Simulation summary

At the rev-vdW-DF2 level, the reaction Mo((CH3)3CN)2Cl2* + B* → Mo((CH3)3CN)2Cl* + BCl* on Mo(110) (remark: this method missed its lab check; the barrier may be far too high, as the path may not begin at the reactant's lowest pose) shows a transition-state energy relative to the separately adsorbed reactants of 1.05 eV.
At the RPBE//rev-vdW-DF2 level, the reaction HCl* + O* → OH* + Cl* on Si-terminated tetragonal MoSi₂(112) (remark: the surface itself rearranges) shows a transition-state energy relative to the separately adsorbed reactants of 0.08 eV.
According to optB88-vdW//rev-vdW-DF2, the reaction TiNBr* + H* → TiN* + HBr* on N/Ti-terminated TiN(100) (remark: the same calculation in rev-vdW-DF2 missed its lab check; freeing the products takes more than this barrier; only an estimate, as no saddle converged; a reactant or product has no intact minimum) has a transition-state energy relative to the separately adsorbed reactants of 2.18 eV.
At the RPBE//rev-vdW-DF2 level, the reaction CH₃NC(CH₃)NCH₂* + O* → CH₃NC(CH₃)NCH* + OH* on the Ru(0001) surface shows a transition-state energy relative to the separately adsorbed reactants of 1.56 eV.
At the r2SCAN+rVV10//rev-vdW-DF2 level, the reaction Ir(acac)(CO)2* + O* → Ir(acac)(CO)* + CO2* on Ir(111) precovered with 5.0 O per nm² (1.61 nm² cell, acac: acetylacetonate) (remark: the same calculation in rev-vdW-DF2 missed its lab check on clean surfaces' barriers; the barrier may be too high, as the path starts above the reactants' lowest state; the barrier may be too low, as DFT didn't follow the whole path; DFT didn't follow the whole path) shows a transition-state energy relative to the separately adsorbed reactants of 1.80 eV.
According to RPBE//rev-vdW-DF2, the reaction TiCpCl2* + AlH(CH3)2Cl* → TiHCpCl2* + Al(CH3)2Cl* on Al-terminated Al3Ti(110) (remark: a much lower path may exist) has a transition-state energy relative to the separately adsorbed reactants of 1.20 eV.
According to optB88-vdW//rev-vdW-DF2, the reaction of adsorbed SiH₄ with adsorbed F to form adsorbed SiH₃ and adsorbed HF on the Si-terminated (111) surface of TiSi₂ in the C54 structure (remark: the same calculation in rev-vdW-DF2 missed its lab check; a pose with a barely broken bond is lower; the barrier may be far too high, as the path may not begin at the reactant's lowest pose) has a transition-state energy relative to the separately adsorbed reactants of 1.56 eV.
According to RPBE//rev-vdW-DF2, the reaction Rh(C2H4)2(acac)* + H* → Rh(C2H4)2* + Hacac* on Rh(211) (Hacac: acetylacetone (enol), acac: acetylacetonate) (remark: only an estimate, as no saddle converged) has a transition-state energy relative to the separately adsorbed reactants of 1.33 eV.
At the optB88-vdW//rev-vdW-DF2 level, the reaction CH3CH(CH)NC(CH3)NCH(CH)CH3* + O* → CH3CH(C)NC(CH3)NCH(CH)CH3* + OH* on Co(0001) (remark: the same calculation in rev-vdW-DF2 missed its lab check) shows a transition-state energy relative to the separately adsorbed reactants of 1.42 eV.
According to RPBE//rev-vdW-DF2, the reaction SiI* + H* → HI* + Si* on Si-terminated TaSi₂(101̄2) (remark: the saddle is mainly another motion than the bond's breaking) has a transition-state energy relative to the separately adsorbed reactants of 1.73 eV.
According to RPBE//rev-vdW-DF2, the reaction of adsorbed NH₃ with adsorbed Br to form adsorbed NH₂ and adsorbed HBr on the Si-terminated (101̄2) facet of NbSi₂ has a transition-state energy relative to the separately adsorbed reactants of 1.39 eV.
At the rev-vdW-DF2 level, Al(C₂H₅)₃Cl* + Cu* → Al(C₂H₅)₂Cl* + Cu(C₂H₅)* on Al-terminated θ-CuAl₂(001) (remark: this method missed its lab check; the surface itself rearranges; the path may rise further; only an estimate, as no saddle converged) shows a transition-state energy relative to the separately adsorbed reactants of 0.41 eV.
According to optB88-vdW//rev-vdW-DF2, the reaction SiCl* + H* → HCl* + Si* on Co/Si-terminated CoSi(100) precovered with 16.2 Si per nm² (1.17 nm² cell) (remark: the same calculation in rev-vdW-DF2 missed its lab check on clean surfaces' barriers; the surface itself rearranges; the layer rearranges into a lower form than its reference; an adsorbed state may be short-lived; the barrier may be far too high, as the path may not begin at the reactant's lowest pose; the layer is metastable) has a transition-state energy relative to the separately adsorbed reactants of 2.69 eV.
According to r2SCAN+rVV10//rev-vdW-DF2, the reaction Mo(N(CH3)2)2(NH)* + H* → Mo(N(CH3)2)(NH)* + HN(CH3)2* on Mo/N-terminated β-Mo2N(001) (remark: the same calculation in rev-vdW-DF2 missed its lab check; the saddle is only one stage's, and another may be higher; DFT didn't follow the whole path) has a transition-state energy relative to the separately adsorbed reactants of 1.89 eV.
According to rev-vdW-DF2, the AlH(CH₃)₂F + IrF₅ → Ir(CH₃)F₅ + AlH(CH₃)F reaction with all species adsorbed on Al/Ir-terminated IrAl(110) (remark: this method missed its lab check; a bond is so stretched that an adsorbate may be little more than its pieces; the barrier may be far too high, as the path may not begin at the reactant's lowest pose; only an estimate, as no saddle converged) has a transition-state energy relative to the separately adsorbed reactants of 1.99 eV.
At the r2SCAN+rVV10//rev-vdW-DF2 level, the ScBr₃ + AlH₂ → AlH₂Br + ScBr₂ reaction with all species adsorbed on Al/Sc-terminated Al₃Sc(111) (remark: the same calculation in rev-vdW-DF2 missed its lab check) shows a transition-state energy relative to the separately adsorbed reactants of 1.52 eV.